## Cu2SiO5 (P21)
r2SCAN results
magnetic moment: 0.00 μB per atom

## β-vanadium pentoxide
r2SCAN+U results
magnetic moment: 0.00 μB per atom

## Al5Ni2Er (Immm)
r2SCAN results
remark: 4f moments left out
magnetic moment: 0.00 μB per atom

## Mo2VN4 (P21212)
r2SCAN results
magnetic moment: 0.00 μB per atom

## CaCuMgVSe4 (P-1)
r2SCAN results
remark: the magnetic order is undecided
magnetic moment: 0.10 μB per atom

## Ti2SeS2 (C2/m)
r2SCAN+rVV10 results
magnetic moment: 0.00 μB per atom

## InFe3N (Pm-3m)
r2SCAN results
magnetic moment: 0.00 μB per atom

## AgFe3 (Pm-3m)
r2SCAN results
magnetic moment: 2.16 μB per atom

## In2Cu3Sb4 (P4/mmm)
r2SCAN+rVV10 results
magnetic moment: 0.00 μB per atom

## NbSnBaN3 (P4/nmm)
r2SCAN results
magnetic moment: 0.00 μB per atom

## AlGaCdS4 (I-4)
HSE06 results
magnetic moment: 0.00 μB per atom

## LaCrGeO5 (C2/c)
r2SCAN results
magnetic moment: 0.00 μB per atom